Crystal & System & Method & Remark & per-cell infrared absorption intensity for light polarized normal to the surface [km/mol] \\
\hline
α-cristobalite SiO₂(101) slab bearing 4.9 single silanols (≡Si-OH) per square nanometer of surface & band of the antisymmetric N-C stretch of CH3 bonded to N (mixed with the rock of CH3 bonded to N; one mode per cell) at the reacting site before the step O-Hf(C5H5)(NMe2)(OH)* + H2O → O-Hf(C5H5)(OH)2* + HNMe2 (earlier: HfCp(NMe2)3 binds at O-H and loses NMe2 as HNMe2, then H2O replaces the grafted group's NMe2 with OH, releasing HNMe2), 1.6 nm² supercell & PBEsol & not checked against measurements & 3.5 \\
(2×1)-reconstructed Ge(100) surface with each dimer atom capped by a single H & band of the bend of GeH bonded to three Ge (8 modes per cell) at the reacting site after the step Ge-H* + Hf(NEtMe)4 → Ge-Hf(NEtMe)3* + HNEtMe, 1.3 nm² supercell & r2SCAN+rVV10 & not checked against measurements; the product may have lower forms & 1.6 \\